Relaxed structures from a DFT study of an O vacancy near the interface of HfO2/SiO2 on Si0.75Ge0.25(001) strained to Si

They can include metastable forms and reference structures, such as a clean host or a free molecule. Learned potentials proposed many of the starting structures, and made any amorphous part.

A reaction's end (FGe22H5Hf33O129Si100), relaxed in r2SCAN:
290
Lattice="10.8885 0 0 0 10.8885 0 1.0626 -0.3853 38.1647" pbc="T T T"
O 2.865 2.781 0.088
O 8.336 8.149 0.133
Si 4.073 3.876 0.22
Si 9.502 9.284 0.196
Si 1.617 1.763 0.334
Si 2.028 7.077 0.293
Si 4.101 9.409 0.291
Si 7.23 6.994 0.404
Si 7.529 1.818 0.49
Si 9.171 3.59 0.493
Si 0.274 8.159 1.504
Ge 2.858 0.078 1.554
Si 8.548 0.069 1.64
Si 5.706 2.796 1.614
Si 3.102 5.526 1.64
Ge 5.621 8.2 1.641
Ge 8.334 5.41 1.742
Ge 0.097 2.775 1.774
Si 4.327 1.398 2.951
Ge 1.591 4.232 3.006
Si 9.841 6.812 2.973
Si 1.551 9.542 2.981
Ge 7.055 9.634 2.982
Si 6.946 4.113 3.144
Si 4.367 6.826 3.119
Si 9.797 1.314 3.183
Si 5.651 0.066 4.388
Si 8.38 2.738 4.439
Ge 2.968 2.762 4.374
Si 0.239 5.532 4.448
Si 2.947 8.223 4.381
Ge 8.44 8.185 4.367
Si 0.294 -0.019 4.482
Si 5.686 5.498 4.527
Si 1.624 1.393 5.822
Si 7.014 1.395 5.771
Si 4.296 4.133 5.804
Si 9.771 4.121 5.795
Si 1.605 6.88 5.772
Si 7.078 6.855 5.844
Si 9.781 9.549 5.795
Si 4.322 9.573 5.785
Ge 8.399 0.038 7.16
Si 3.005 0.069 7.186
Ge 5.654 2.749 7.166
Si 0.248 2.761 7.181
Ge 2.949 5.515 7.184
Si 8.452 5.499 7.194
Ge 0.225 8.178 7.192
Si 5.696 8.224 7.189
Si 4.334 1.401 8.606
Si 9.779 1.403 8.56
Si 1.583 4.139 8.568
Ge 7.043 4.146 8.571
Si 4.359 6.85 8.578
Si 9.767 6.832 8.621
Ge 1.617 9.593 8.575
Si 7.052 9.569 8.583
Si 11.078 0.026 9.943
Si 2.991 2.83 9.919
Si 5.737 0.065 9.957
Ge 8.403 2.734 9.995
Si 5.683 5.502 9.979
Si 11.143 5.487 9.975
Ge 3.013 8.206 10.002
Si 8.403 8.218 9.967
Si 1.598 1.432 11.149
Si 9.744 4.171 11.321
Si 7.033 6.873 11.328
Si 4.438 9.6 11.328
Si 7.041 1.365 11.442
Si 4.354 4.145 11.383
Si 1.605 6.835 11.374
Si 9.735 9.566 11.392
Ge 3.014 0.15 12.524
Ge 11.101 2.703 12.554
Si 3.038 5.567 12.744
Si 11.127 8.201 12.735
Si 5.703 2.77 12.799
Ge 8.39 5.546 12.752
Ge 5.758 8.239 12.813
Si 8.368 -0.019 12.852
Ge 1.62 4.091 13.903
Si 1.691 9.639 13.874
Si 4.348 1.345 14.112
Si 9.794 1.37 14.06
Si 7.024 4.163 14.188
Si 9.791 6.896 14.195
Si 4.295 6.963 14.23
Ge 7.127 9.515 14.487
Si 2.683 2.508 15.244
Si 0.562 0.222 15.267
Si 8.737 3.006 15.332
Si 10.981 5.216 15.266
Si 3.273 8.81 15.383
Si 5.906 5.821 15.504
Si 5.099 10.434 15.463
O 1.599 1.392 15.755
O 9.872 4.102 15.821
Si 8.38 7.819 15.921
O 7.133 6.742 16.091
H 0.872 5.8 16.378
O 3.085 3.305 16.605
O 8.139 2.245 16.654
O 11.129 10.282 16.651
O 2.421 8.677 16.814
H 5.289 0.006 16.869
O 5.08 5.428 16.876
Si 1.189 9.377 17.632
Si 2.555 3.351 18.132
O 6.49 3.621 18.108
O 9.968 5.898 18.1
Si 7.864 2.743 18.167
O 1.054 3.986 18.237
Si 5.247 4.611 18.235
Si 9.633 7.494 18.198
O 11.065 8.263 18.225
O 9.238 3.462 18.648
O 2.638 1.871 18.738
O 3.8 4.188 18.816
Si 10.484 4.513 18.797
O 1.833 10.249 18.83
O 7.425 1.551 19.12
O 5.859 5.597 19.465
H 5.556 6.618 19.476
F 5.246 7.896 19.57
Si 1.996 0.733 19.682
O 8.887 7.753 19.666
O 11.404 1.299 20.049
O 6.602 10.195 20.145
Si 7.487 0.62 20.43
O 10.696 4.78 20.363
O 9.075 0.291 20.598
O 2.86 0.52 21.019
Si 6.358 5.093 21.049
O 7.793 4.423 21.15
Si 10.344 1.044 21.218
Si 9.081 7.975 21.283
Hf 5.862 8.781 21.279
O 5.214 4.061 21.545
O 6.301 6.565 21.694
O 10.275 8.892 21.704
O 7.041 1.306 21.812
O 3.257 5.742 21.802
Hf 9.693 4.471 21.978
O 10.014 2.428 22.067
O 9.191 6.553 22.129
O 7.72 8.536 22.079
O 4.119 8.224 22.19
O 2.78 3.111 22.295
Si 3.829 4.318 22.334
O 1.515 7.664 22.282
O 10.965 0.243 22.481
Si 2.968 7.142 22.555
O 5.232 10.349 22.679
Hf 3.125 0.962 22.937
Hf 11.505 9.187 23.25
O 11.265 4.816 23.283
Hf 7.524 6.655 23.485
O 2.488 9.927 23.462
Hf 6.494 0.834 23.655
O 4.841 1.975 23.737
O 1.554 1.767 23.88
O 6.441 4.983 23.939
O 3.797 4.556 23.985
Hf 10.394 1.5 24.119
O 8.825 4.859 24.069
O 8.377 1.96 24.164
O 3.283 7.129 24.222
O 5.839 7.571 24.245
Hf 4.417 9.155 24.229
Hf 1.799 3.78 24.313
O 11.423 7.783 24.795
Hf 10.395 5.994 24.899
O 8.708 7.438 24.929
O 10.587 10.554 24.879
O 6.211 10.101 24.983
Hf 7.473 3.577 25.144
Hf 5 5.873 25.133
O 3.698 0.309 25.188
O 10.959 3.053 25.399
O 1.34 5.438 25.627
O 6.532 1.631 25.674
Hf 4.5 2.172 25.866
O 2.674 2.984 26.045
O 5.557 3.977 26.061
Hf 2.125 7.282 26.147
O 3.672 8.743 26.148
O 6.683 6.222 26.467
O 3.732 5.986 26.663
O 8.567 9.736 26.67
O 9.738 5.956 26.763
Hf 8.263 7.556 26.929
Hf 10.489 10.383 26.932
Hf 6.778 10.611 26.863
O 1.423 0.743 26.984
O 7.962 3.712 27.041
O 1.243 9.081 27.009
Hf 2.988 10.434 27.027
O 9.899 1.419 27.167
Hf 0.911 2.685 27.303
O 4.658 0.845 27.491
O 6.451 8.787 27.687
Hf 6.483 4.878 28.038
O 1.919 6.873 28.22
O 9.941 7.909 28.164
O 7.234 1.09 28.314
O 10.354 3.878 28.347
Hf 8.843 2.452 28.511
O 2.212 3.762 28.471
O 4.881 3.624 28.59
Hf 3.35 5.445 28.642
O 7.989 6.138 28.707
Hf 9.921 5.821 28.902
O 5.2 6.355 28.995
O 2.746 9.687 28.996
O 10.592 10.301 29.02
Hf 11.696 8.478 29.117
Hf 5.572 1.832 29.344
O 0.905 1.835 29.496
O 7.276 3.431 29.545
Hf 5.744 8.302 29.529
O 5.38 10.454 29.809
O 3.704 1.473 30.044
Hf 2.339 2.939 30.35
O 11.04 6.909 30.261
O 9.25 1.841 30.41
O 2.888 5.079 30.534
O 7.363 8.197 30.509
Hf 10.878 0.46 30.726
Hf 3.568 10.326 30.656
O 9.521 4.63 30.889
O 4.377 8.436 31.027
O 0.915 9.332 31.026
O 5.835 2.468 31.383
Hf 7.909 3.21 31.534
O 1.929 0.829 31.755
O 1.041 3.657 31.805
Si 10.562 4.473 32.107
Si 7.697 8.385 32.079
O 3.49 3.35 32.224
O 7.063 4.896 32.225
O 9.159 7.823 32.344
Hf 11.153 7.84 32.283
O 9.869 0.067 32.426
O 2.38 7.18 32.408
O 7.449 9.928 32.472
Hf 2.5 5.153 32.611
Si 4.821 2.57 32.663
O 7.797 1.683 32.783
O 11.22 5.786 32.77
O 3.197 9.809 32.845
O 6.489 7.563 32.892
O 4.25 1.09 33.043
Si 8.398 0.223 33.076
Si 2.737 0.449 33.14
O 4.716 5.916 33.093
Hf 4.044 7.924 33.098
O 9.749 3.56 33.214
Si 6.367 5.912 33.236
O 5.437 3.291 33.993
O 11.193 8.696 34.076
O 1.923 0.759 34.466
O 2.431 5.173 34.578
O 8.261 0.046 34.703
O 7.184 5.824 34.651
Si 9.976 3.416 34.872
O 3.411 7.59 34.962
O 11.504 2.865 35.213
O 8.786 2.49 35.418
O 9.635 4.896 35.415
O 9.259 7.455 35.394
O 3.487 2.527 35.483
Si 5.114 2.78 35.525
Si 10.759 8.122 35.513
Si 1.956 1.944 35.584
Si 8.487 6.045 35.609
Si 2.438 6.429 35.593
Si 7.805 1.222 35.714
O 6.193 1.547 35.67
O 11.819 6.958 35.882
O 5.455 3.782 36.773
O 10.825 9.203 36.76
O 1.869 1.264 37.054
O 2.861 5.873 37.068
O 7.883 5.98 37.118
O 8.133 0.766 37.222
H 10.735 3.646 37.342
H 5.818 9.6 37.252
O 4.051 7.926 37.975

A reaction's end (FGe22H5Hf33O129Si100), relaxed in r2SCAN:
290
Lattice="10.8885 0 0 0 10.8885 0 1.0626 -0.3853 38.1647" pbc="T T T"
O 2.793 2.819 0.076
O 8.254 8.19 0.109
Si 4.01 3.904 0.213
Si 9.435 9.31 0.182
Si 4.007 9.432 0.239
Si 1.556 1.789 0.326
Si 1.952 7.093 0.29
Si 7.163 7.021 0.381
Si 7.465 1.843 0.478
Si 9.097 3.617 0.461
Ge 2.783 0.098 1.519
Si 0.192 8.177 1.479
Si 8.477 0.096 1.617
Si 5.633 2.816 1.587
Si 3.033 5.552 1.626
Ge 5.529 8.225 1.582
Ge 10.904 2.802 1.74
Ge 8.258 5.434 1.71
Si 4.239 1.425 2.907
Si 9.749 6.842 2.934
Si 1.462 9.572 2.94
Ge 6.953 9.667 2.917
Ge 1.498 4.268 2.963
Si 6.862 4.144 3.106
Si 4.286 6.866 3.084
Si 9.713 1.348 3.153
Si 5.553 0.091 4.331
Ge 2.869 2.789 4.311
Ge 8.329 8.217 4.293
Si 2.851 8.254 4.336
Si 0.201 0.007 4.438
Si 8.286 2.767 4.396
Si 0.141 5.562 4.398
Si 5.595 5.529 4.481
Si 6.906 1.421 5.708
Si 4.188 4.161 5.733
Si 9.67 4.158 5.74
Si 1.497 6.912 5.714
Si 4.219 9.61 5.725
Si 9.657 9.576 5.717
Si 1.525 1.432 5.76
Si 6.979 6.9 5.778
Si 2.897 0.108 7.115
Ge 8.283 0.061 7.088
Ge 5.535 2.77 7.089
Si 11.033 2.797 7.113
Ge 2.833 5.532 7.108
Si 8.343 5.543 7.119
Ge 10.975 8.204 7.106
Si 5.587 8.258 7.116
Si 4.212 1.44 8.541
Si 9.654 1.444 8.463
Si 1.472 4.169 8.508
Ge 6.913 4.196 8.459
Si 4.234 6.882 8.476
Ge 1.458 9.645 8.451
Si 6.928 9.605 8.514
Si 9.651 6.86 8.558
Si 10.957 0.086 9.843
Ge 2.831 8.235 9.832
Si 5.606 0.102 9.884
Ge 8.279 2.797 9.86
Si 2.87 2.858 9.867
Si 5.539 5.521 9.87
Si 11.026 5.511 9.912
Si 8.277 8.248 9.887
Si 1.458 1.472 11.095
Si 4.206 9.62 11.148
Si 9.628 4.168 11.233
Si 6.893 6.868 11.201
Si 6.918 1.476 11.305
Si 4.224 4.191 11.32
Si 1.495 6.882 11.274
Si 9.619 9.627 11.269
Ge 2.854 0.156 12.445
Ge 10.97 2.726 12.534
Ge 5.455 8.193 12.545
Ge 8.251 5.529 12.622
Si 11.022 8.267 12.601
Si 8.26 0.112 12.654
Si 5.587 2.831 12.729
Si 2.89 5.602 12.681
Si 1.551 9.661 13.846
Ge 1.449 4.18 13.887
Ge 6.751 9.663 13.929
Si 4.173 1.416 13.986
Si 9.678 1.367 14.045
Si 9.643 6.949 13.967
Si 6.932 4.191 14.151
Si 4.168 6.958 14.177
Si 8.018 8.15 15.149
Si 2.562 2.58 15.185
Si 10.783 5.336 15.217
Si 0.47 0.237 15.301
Si 8.647 3.025 15.313
Si 3.17 8.826 15.309
Si 4.949 10.496 15.277
Si 5.865 5.897 15.452
O 1.472 1.472 15.698
O 9.712 4.201 15.781
O 7.014 7.03 15.803
H 0.646 5.958 16.326
F 8.627 9.11 16.279
O 3.14 3.273 16.538
H 5.373 -0.017 16.656
O 8.206 2.207 16.66
O 11.179 10.332 16.73
O 2.406 8.678 16.786
O 5.293 5.457 16.916
H 8.78 7.488 17.644
Si 1.218 9.378 17.676
Si 2.754 3.274 18.108
O 6.642 3.57 18.142
Si 7.982 2.661 18.199
O 1.232 3.827 18.297
Si 5.457 4.652 18.302
O 11.139 8.267 18.341
O 10.341 5.77 18.379
Si 9.863 7.295 18.576
O 2.855 1.779 18.697
O 9.391 3.333 18.686
O 3.982 4.129 18.759
Si 10.694 4.301 18.934
O 1.93 10.216 18.869
O 7.56 1.424 19.133
O 6.013 5.579 19.512
Si 2.163 0.71 19.684
O 9.171 7.541 20.042
O 0.705 1.331 20.092
O 6.845 9.975 20.188
Si 7.676 0.477 20.434
O 10.883 4.48 20.518
O 9.283 0.229 20.616
O 3.041 0.502 21.021
Si 6.464 5.139 21.012
Si 10.536 1.005 21.252
O 7.92 4.492 21.263
Hf 6.101 8.721 21.505
O 5.354 4.103 21.623
Si 9.287 7.903 21.599
O 7.197 1.136 21.825
O 6.47 6.589 21.752
O 3.305 5.695 21.855
O 10.377 8.957 21.935
O 10.097 2.334 22.148
Hf 9.778 4.378 22.076
O 4.243 8.153 22.068
O 2.914 3.074 22.316
O 1.626 7.671 22.32
Si 3.945 4.299 22.367
O 7.912 8.472 22.353
O 11.252 0.258 22.504
O 9.45 6.504 22.455
Si 3.083 7.132 22.553
O 5.507 10.187 22.757
Hf 3.196 0.988 22.935
O 11.351 4.747 23.369
Hf 0.806 9.2 23.357
O 2.707 9.903 23.466
Hf 7.619 6.554 23.598
Hf 6.655 0.78 23.707
O 4.959 1.864 23.741
O 1.685 1.775 23.959
O 3.896 4.514 24.032
O 6.512 4.912 24.028
Hf 10.519 1.485 24.155
O 8.48 1.9 24.221
O 8.909 4.772 24.203
O 3.399 7.139 24.231
O 5.926 7.532 24.28
Hf 4.517 9.132 24.322
Hf 1.908 3.78 24.392
Hf 10.477 5.988 24.925
O 11.535 7.774 24.857
O 10.711 10.54 24.915
O 8.781 7.401 25.019
O 6.282 10.087 25.078
Hf 7.552 3.523 25.226
Hf 5.076 5.837 25.188
O 3.774 0.272 25.268
O 11.056 3.002 25.46
O 6.622 1.603 25.727
O 1.423 5.424 25.674
Hf 4.581 2.125 25.89
O 2.773 2.963 26.117
O 5.629 3.937 26.144
Hf 2.209 7.259 26.211
O 3.762 8.714 26.219
O 6.747 6.203 26.515
O 3.803 5.958 26.706
O 8.65 9.717 26.715
O 9.847 5.942 26.809
Hf 6.873 10.593 26.943
O 1.5 0.717 27.039
Hf 8.339 7.531 26.996
Hf 10.568 10.364 26.98
O 8.038 3.698 27.114
O 1.327 9.064 27.061
Hf 3.067 10.418 27.095
O 9.962 1.392 27.221
Hf 0.983 2.655 27.359
O 4.728 0.856 27.548
O 6.528 8.77 27.741
Hf 6.549 4.862 28.091
O 10.015 7.897 28.215
O 1.995 6.855 28.268
O 7.302 1.078 28.382
O 10.43 3.852 28.393
O 2.27 3.744 28.519
Hf 8.918 2.434 28.569
O 4.932 3.642 28.672
Hf 3.427 5.413 28.695
O 8.066 6.117 28.741
Hf 10 5.794 28.936
O 5.264 6.347 29.04
O 2.809 9.669 29.058
O 10.657 10.283 29.058
Hf 0.876 8.458 29.165
Hf 5.625 1.833 29.384
O 0.95 1.81 29.529
O 7.329 3.407 29.588
Hf 5.784 8.29 29.568
O 5.438 10.446 29.851
O 3.753 1.464 30.08
O 11.108 6.882 30.299
Hf 2.375 2.918 30.39
O 9.309 1.832 30.468
O 7.407 8.169 30.533
O 2.925 5.069 30.574
Hf 3.635 10.325 30.707
Hf 10.922 0.437 30.772
O 9.553 4.626 30.901
O 4.421 8.428 31.071
O 0.939 9.314 31.071
O 5.864 2.463 31.417
Hf 7.945 3.198 31.575
O 1.965 0.814 31.778
O 1.06 3.641 31.832
Si 10.584 4.463 32.123
Si 7.723 8.355 32.105
O 7.074 4.888 32.221
O 3.503 3.329 32.256
Hf 11.173 7.82 32.313
O 2.398 7.17 32.436
O 9.18 7.784 32.373
O 9.892 0.044 32.46
O 7.475 9.9 32.488
Hf 2.519 5.141 32.638
Si 4.842 2.559 32.685
O 7.81 1.655 32.8
O 11.24 5.767 32.803
O 6.5 7.544 32.907
O 3.225 9.797 32.882
Si 8.416 0.198 33.096
O 4.277 1.074 33.065
O 4.721 5.898 33.105
Hf 4.06 7.909 33.131
Si 2.761 0.435 33.169
O 9.738 3.553 33.211
Si 6.371 5.892 33.238
O 5.445 3.298 34.009
O 11.198 8.705 34.088
O 1.92 0.75 34.473
O 2.43 5.158 34.6
O 7.18 5.797 34.649
O 8.25 0.029 34.721
Si 9.958 3.409 34.873
O 3.413 7.57 34.986
O 11.488 2.862 35.196
O 8.763 2.485 35.411
O 9.627 4.892 35.41
O 9.249 7.449 35.382
O 3.471 2.525 35.474
Si 5.096 2.783 35.532
Si 10.744 8.125 35.514
Si 1.937 1.947 35.576
Si 8.48 6.04 35.602
Si 2.422 6.42 35.607
Si 7.78 1.217 35.71
O 6.168 1.546 35.672
O 11.806 6.963 35.884
O 10.789 9.214 36.75
O 5.421 3.794 36.771
O 1.824 1.273 37.043
O 2.815 5.852 37.083
O 7.852 5.982 37.098
O 8.094 0.763 37.218
H 5.709 9.62 37.191
H 10.667 3.663 37.31
O 3.942 7.955 37.944

A reaction's end (FGe22H5Hf33O129Si100), relaxed in r2SCAN:
290
Lattice="10.8885 0 0 0 10.8885 0 1.0626 -0.3853 38.1647" pbc="T T T"
O 2.864 2.757 0.085
O 8.335 8.127 0.137
Si 4.067 3.858 0.228
Si 9.496 9.267 0.208
Si 1.611 1.745 0.332
Si 2.02 7.057 0.296
Si 4.096 9.387 0.299
Si 7.224 6.976 0.412
Si 7.521 1.8 0.493
Si 9.164 3.57 0.498
Si 0.268 8.136 1.511
Si 8.535 0.048 1.644
Ge 2.848 0.055 1.556
Si 5.699 2.772 1.62
Si 3.091 5.503 1.645
Ge 5.614 8.177 1.65
Ge 8.325 5.387 1.748
Ge 0.09 2.751 1.777
Si 4.32 1.371 2.955
Ge 1.585 4.205 3.012
Si 9.835 6.786 2.979
Si 1.546 9.516 2.987
Ge 7.049 9.608 2.99
Si 4.359 6.798 3.124
Si 9.791 1.287 3.187
Si 6.941 4.085 3.151
Si 5.642 0.037 4.394
Ge 2.961 2.732 4.379
Si 8.374 2.707 4.446
Si 2.94 8.194 4.388
Ge 8.433 8.156 4.373
Si 0.231 5.502 4.454
Si 5.678 5.468 4.533
Si 0.285 10.84 4.487
Si 1.618 1.361 5.826
Si 7.008 1.361 5.778
Si 4.289 4.101 5.81
Si 9.766 4.087 5.803
Si 1.599 6.847 5.779
Si 7.072 6.822 5.85
Si 4.317 9.541 5.792
Si 9.775 9.517 5.801
Si 2.998 0.035 7.192
Ge 8.391 0 7.168
Si 0.242 2.725 7.189
Ge 5.646 2.714 7.17
Ge 2.94 5.478 7.192
Si 8.444 5.463 7.2
Ge 0.217 8.143 7.197
Si 5.69 8.189 7.196
Si 4.329 1.365 8.611
Si 9.773 1.363 8.567
Si 1.577 4.099 8.579
Ge 7.037 4.107 8.577
Si 4.355 6.811 8.584
Si 9.761 6.793 8.627
Si 7.048 9.527 8.594
Ge 1.61 9.556 8.577
Si 11.071 -0.017 9.949
Si 2.987 2.788 9.93
Si 5.732 0.026 9.961
Ge 8.396 2.692 10
Si 11.134 5.446 9.984
Si 5.677 5.46 9.985
Ge 3.004 8.168 10.001
Si 8.398 8.17 9.98
Si 1.591 1.386 11.157
Si 9.732 4.129 11.33
Si 7.029 6.819 11.342
Si 4.43 9.559 11.325
Si 7.039 1.321 11.449
Si 4.354 4.102 11.395
Si 1.601 6.795 11.375
Si 9.732 9.518 11.401
Ge 3.01 0.105 12.53
Ge 11.093 2.66 12.558
Si 3.033 5.529 12.746
Si 11.125 8.151 12.744
Si 5.706 2.723 12.812
Ge 8.378 5.486 12.78
Ge 5.747 8.198 12.805
Si 8.359 -0.073 12.858
Ge 1.616 4.049 13.898
Si 1.695 9.586 13.881
Si 4.346 1.3 14.117
Si 9.797 1.31 14.061
Si 7.014 4.101 14.235
Si 9.79 6.841 14.205
Si 4.297 6.921 14.227
Ge 7.121 9.447 14.483
Si 2.689 2.481 15.242
Si 0.58 0.18 15.268
Si 10.979 5.159 15.275
Si 8.749 2.933 15.354
Si 3.278 8.763 15.392
Si 5.889 5.781 15.527
Si 5.103 10.384 15.458
O 1.602 1.366 15.74
O 9.876 4.036 15.843
Si 8.377 7.773 15.922
O 7.142 6.685 16.087
H 0.875 5.74 16.383
O 3.072 3.292 16.595
O 8.215 2.128 16.716
O 11.175 10.259 16.662
O 2.448 8.642 16.841
H 5.295 -0.042 16.864
O 5.034 5.447 16.883
H 8.316 0.476 17.014
F 8.315 10.465 17.308
Si 1.209 9.347 17.65
O 6.488 3.62 17.925
Si 2.575 3.343 18.132
O 9.972 5.882 18.093
Si 7.83 2.76 18.184
O 1.056 3.958 18.247
Si 9.631 7.48 18.188
O 11.072 8.239 18.23
Si 5.279 4.654 18.261
O 2.639 1.85 18.726
O 9.209 3.465 18.676
O 3.823 4.161 18.813
Si 10.486 4.5 18.792
O 1.852 10.218 18.858
O 7.323 1.607 19.169
O 5.919 5.556 19.44
Si 2.002 0.723 19.679
O 8.902 7.739 19.676
O 11.406 1.284 20.046
O 6.58 10.112 20.115
Si 7.461 0.574 20.395
O 10.704 4.781 20.357
O 9.061 0.291 20.525
O 2.867 0.545 21.029
Si 6.351 5.187 20.958
Si 10.316 1.042 21.186
O 7.793 4.525 21.22
Si 9.146 7.992 21.275
Hf 5.95 8.821 21.445
O 5.253 4.151 21.59
O 6.336 6.668 21.645
O 10.345 8.928 21.633
O 7.044 1.205 21.814
O 3.223 5.754 21.801
O 9.981 2.43 22.032
Hf 9.686 4.48 21.958
O 4.103 8.236 22.021
O 7.824 8.59 22.139
O 9.261 6.591 22.158
O 2.822 3.136 22.313
Si 3.856 4.363 22.339
O 1.51 7.683 22.281
O 10.922 0.26 22.475
Si 2.976 7.181 22.506
O 5.334 10.29 22.722
Hf 3.111 1.022 22.935
Hf 11.518 9.218 23.226
O 11.259 4.821 23.281
O 2.515 9.948 23.429
Hf 7.553 6.654 23.451
Hf 6.536 0.85 23.694
O 4.865 1.963 23.735
O 1.534 1.802 23.847
O 3.802 4.605 23.994
O 6.442 5.026 23.954
Hf 10.384 1.533 24.097
O 8.828 4.879 24.072
O 8.366 1.992 24.152
O 3.309 7.208 24.182
O 5.846 7.627 24.17
Hf 1.805 3.819 24.305
Hf 4.39 9.192 24.262
O 11.422 7.825 24.783
Hf 10.396 6.03 24.875
O 8.696 7.457 24.917
O 10.592 10.599 24.876
O 6.177 10.145 25.039
Hf 7.469 3.618 25.147
Hf 5.009 5.931 25.119
O 3.672 0.333 25.187
O 10.964 3.071 25.394
O 1.345 5.477 25.604
O 6.546 1.673 25.696
Hf 4.509 2.2 25.865
O 2.677 3.002 26.028
O 5.553 4.015 26.06
Hf 2.118 7.315 26.142
O 3.679 8.768 26.166
O 6.667 6.272 26.463
O 3.726 6.026 26.644
O 9.752 5.995 26.747
O 8.565 9.769 26.666
Hf 6.776 -0.249 26.905
Hf 8.264 7.586 26.919
Hf 10.487 10.418 26.927
O 1.422 0.773 26.991
O 7.963 3.756 27.042
O 1.244 9.114 27.005
Hf 2.984 10.468 27.041
O 9.894 1.452 27.176
Hf 0.906 2.713 27.294
O 4.659 0.876 27.488
O 6.464 8.807 27.702
Hf 6.478 4.913 28.031
O 1.905 6.897 28.206
O 9.939 7.942 28.16
O 7.236 1.13 28.334
O 10.358 3.914 28.341
Hf 8.845 2.495 28.518
O 2.216 3.784 28.455
O 4.879 3.654 28.585
Hf 3.342 5.472 28.628
O 7.99 6.17 28.69
Hf 9.923 5.856 28.893
O 5.191 6.381 28.987
O 2.74 9.713 29.003
O 10.592 10.331 29.017
Hf 11.69 8.51 29.118
Hf 5.571 1.875 29.35
O 0.9 1.866 29.492
O 7.272 3.471 29.547
Hf 5.743 8.318 29.536
O 5.381 10.474 29.798
O 3.704 1.5 30.04
Hf 2.335 2.967 30.341
O 11.036 6.937 30.257
O 9.25 1.876 30.411
O 2.879 5.108 30.519
O 7.358 8.2 30.519
Hf 10.876 0.488 30.726
Hf 3.576 10.351 30.659
O 9.518 4.658 30.887
O 4.378 8.461 31.032
O 0.901 9.358 31.028
O 5.832 2.497 31.383
Hf 7.908 3.24 31.538
O 1.924 0.853 31.748
O 1.039 3.683 31.799
Si 10.559 4.497 32.104
Si 7.692 8.404 32.087
O 3.489 3.381 32.212
O 7.059 4.924 32.227
Hf 11.146 7.866 32.289
O 9.863 0.091 32.42
O 2.376 7.208 32.407
O 9.154 7.846 32.352
O 7.443 9.952 32.459
Hf 2.497 5.18 32.603
Si 4.815 2.597 32.662
O 7.791 1.706 32.778
O 11.217 5.81 32.765
O 3.192 9.833 32.841
O 6.484 7.589 32.907
O 4.242 1.115 33.031
Si 8.391 0.245 33.069
Si 2.729 0.472 33.135
O 4.71 5.94 33.088
Hf 4.036 7.947 33.107
O 9.747 3.579 33.209
Si 6.36 5.935 33.242
O 5.427 3.311 33.997
O 11.185 8.709 34.086
O 1.914 0.776 34.46
O 2.427 5.184 34.567
O 8.254 0.059 34.694
O 7.173 5.837 34.657
Si 9.971 3.427 34.87
O 3.402 7.599 34.965
O 11.498 2.877 35.212
O 8.781 2.498 35.411
O 9.628 4.906 35.413
O 9.249 7.462 35.398
O 3.48 2.537 35.482
Si 5.108 2.788 35.527
Si 10.751 8.126 35.52
Si 1.949 1.954 35.585
Si 8.479 6.052 35.614
Si 2.431 6.433 35.593
Si 7.8 1.23 35.711
O 6.187 1.556 35.66
O 11.811 6.959 35.877
O 5.449 3.779 36.782
O 10.819 9.197 36.773
O 1.863 1.263 37.05
O 2.85 5.864 37.063
O 7.875 5.973 37.121
O 8.127 0.767 37.215
H 10.724 3.625 37.345
H 5.816 9.576 37.26
O 4.048 7.902 37.979
